Calculated properties

r2SCAN gives the Al-doped (11-23)[1-100] symmetric tilt GB in hcp Ru (one solute per 0.83 nm² of GB, occupying the most loosely packed Ru site) (remark: this method missed its lab check) a solute binding energy relative to a substitutional site in bulk Ru, negative if bound of -0.79 eV.